gas-phase dissociative ionization e⁻ + MoOCl(NMe2) → MoO(NMe2)⁺ + Cl + 2 e⁻; CCSD(T)//ωB97X-D3(BJ) (remark: not checked against measurements; some of this molecule's thresholds have a large triples correction; a ground state's spin is unsure); 0 K thermochemical limit for the reaction: 11.64 eV
the gas-phase dissociative ionization e⁻ + BFCl → BCl⁺ + F + 2 e⁻; B2GP-PLYP-D3(BJ)//ωB97X-D3(BJ) (remark: not checked against measurements); 0 K thermochemical limit for the reaction: 15.21 eV
the gas-phase dissociative ionization e⁻ + SnMe3(OAc) → SnMe2(OAc) + CH3⁺ + 2 e⁻; PBE0-D3(BJ)//ωB97X-D3(BJ) (remark: not checked against measurements); 0 K thermochemical limit for the reaction: 12.87 eV
dissociative (e,2e) ionization of gas-phase Ru(CO)$_3$(OH$_2$) to CO⁺ and neutral Ru(CO)$_2$(OH$_2$); PBE0-D3(BJ)//ωB97X-D3(BJ) (remark: not checked against measurements); 0 K thermochemical limit for the reaction: 15.67 eV
dissociative (e,2e) ionization of gas-phase Ru(CO)$_4$(NH$_3$) to NH$_3$⁺ and neutral Ru(CO)$_4$; B2GP-PLYP-D3(BJ)//ωB97X-D3(BJ) (remark: not checked against measurements); 0 K thermochemical limit for the reaction: 10.97 eV
Mn(CO)⁻ + I dissociation channel of electron attachment to an isolated MnI(CO) molecule; CCSD(T)//ωB97X-D3(BJ) (remark: not checked against measurements; spin-contaminated); 0 K thermochemical limit for the reaction: 2.41 eV
the gas-phase dissociative electron attachment e⁻ + Te(OH)(OEt) → Te(OEt) + OH⁻; ωB97M-V//ωB97X-D3(BJ) (remark: not checked against measurements); 0 K thermochemical limit for the reaction: 1.12 eV
gas-phase electron-impact dissociative ionization ReO + e⁻ → Re⁺ + O + 2e⁻; PBE0-D3(BJ)//ωB97X-D3(BJ) (remark: not checked against measurements; a ground state's spin is unsure; lacks the spin-orbit correction); 0 K thermochemical limit for the reaction: 12.44 eV